DFT results

HSE06 predicts that SnSi5Ge6 [P2] has a calculated widest gap near the Fermi level of 1.010 eV and a calculated gap between filled and empty levels of 1.010 eV.
PBEsol gives Au_{Pd} in Pd₃RhAs₈ [R3̄, No. 148] (1 in 6) a density of states within about 0.4 eV of the Fermi level of 0.265 states/eV per atom.
optB88-vdW predicts that CuPd₅Mg₄(101) surface [P4/mmm, No. 123] (12.3 Å film) has a density of states within about 0.2 eV of the Fermi level of 0.314 states/eV per atom.
r2SCAN predicts that FeLaCN(100) surface [P4/nmm, No. 129] (3.6 Å film) has a surface energy of 1.7 J/m2.
r2SCAN-L gives Ga₂InTe₂Se [Cm, No. 8] (remark: doubtful: it includes the strain energy of another functional's geometry) a formation energy of -0.5 eV/atom.
HSE06 predicts that SnNiLuLi [F4̄3m, No. 216] has a calculated widest gap near the Fermi level of 0.530 eV and a calculated gap between filled and empty levels of 0.530 eV.
PBEsol gives a neutral Pt vacancy in Fe2Co2PtNi3 [Pmm2] (32-atom cell, from the pure elements) a formation energy of 2.3 eV.
HSE06 predicts that Cd_{Au} in Au₂Ca₂Ba [I4/mmm, No. 139] (1 in 10) has a substitution energy of 1.0 eV.
HSE06 predicts that MgCd3STe3 [P3m1] has a calculated widest gap near the Fermi level of 1.618 eV and a calculated gap between filled and empty levels of 1.618 eV.
PET-OMat-S (machine-learned potential) predicts that Zn₄AgLi₃Pd₄Ba₄ [R3m, No. 160] has an elastic Debye temperature of 173.1 K.
PET-OMat-S (machine-learned potential) gives Ge_{Al} in AlGa₄Fe [I4/mcm, No. 140] (1 in 4) a substitution energy of 0.4 eV.
HISS gives a 2D form of SiC [R3m, No. 160] (1 layer) a mean electron effective mass of 0.36 m_e.